Within r2SCAN+rVV10, antipolar orthorhombic (Pbca) ZrO2 with Sc on 6.25% of the cation sites and Cl on 3.12% of the anion sites (stress-free, one quasi-random Zr30Sc2O62Cl2 cell) is found to have a mean Sc charge state from Bader partitioning, positive for electron loss of 2.08 e, a mean Zr charge state from Bader partitioning, positive for electron loss of 2.68 e, a mean O charge state from Bader partitioning, positive for electron loss of -1.34 e and a mean Cl charge state from Bader partitioning, positive for electron loss of -0.70 e.
Within r2SCAN+rVV10, polar orthorhombic (Pca21) Hf0.5Zr0.5O2 with Sc on 6.25% of the cation sites and H on 3.12% of the anion sites (stress-free, one quasi-random Hf15Zr15Sc2O62H2 cell) is found to have a mean Sc charge state from Bader partitioning, positive for electron loss of 2.11 e, a mean Hf charge state from Bader partitioning, positive for electron loss of 2.72 e, a mean Zr charge state from Bader partitioning, positive for electron loss of 2.69 e, a mean O charge state from Bader partitioning, positive for electron loss of -1.36 e and a mean H charge state from Bader partitioning, positive for electron loss of -0.65 e.